## ZrHf2CN2 in Imm2
SevenNet-0 (machine-learned potential) results
shear modulus (Hill average): 113.8 GPa
Young's modulus (Hill average): 295.1 GPa

## tetragonal scheelite bismuth orthovanadate, (001)-oriented surface, 5.8 Å film
DFT-LDA results
electron affinity: 5.02 eV